DFT results

magnesium palladium silver silicide (Mg5Pd6Ag4Si16) in F-43m
functional: r2SCAN meta-GGA
bulk modulus: 111 GPa

intermetallic U2Tc in Cmmm
functional: r2SCAN meta-GGA
bulk modulus: 149 GPa

scandium cobalt phosphide (Sc3Co4P4) in Immm
functional: DFT (PBEsol)
bulk modulus: 187 GPa

scandium iridium oxide (Sc3IrO6) in R-3
functional: r2SCAN meta-GGA
bulk modulus: 197 GPa

strontium magnesium phosphide (SrMg2P2) in P-3m1
functional: r2SCAN meta-GGA
bulk modulus: 58 GPa

LuIn2Sn in P4/mmm
functional: r2SCAN meta-GGA
bulk modulus: 63 GPa

neodymium palladium oxide (Nd5Pd2O12) in C2/m
functional: r2SCAN meta-GGA
bulk modulus: 148 GPa

bismuth nickel telluride (BiNiTe) in P2_13
functional: r2SCAN+rVV10
bulk modulus: 86 GPa

calcium tin telluride (Ca3SnTe4) in P4/mmm
functional: r2SCAN+rVV10
bulk modulus: 43 GPa

Heusler Pd2MnGe in Fm-3m
functional: r2SCAN meta-GGA
bulk modulus: 149 GPa

Sc4GeS2 in Cmcm
functional: r2SCAN meta-GGA
bulk modulus: 95 GPa

Sc6Ni5 in Immm
functional: r2SCAN meta-GGA
bulk modulus: 99 GPa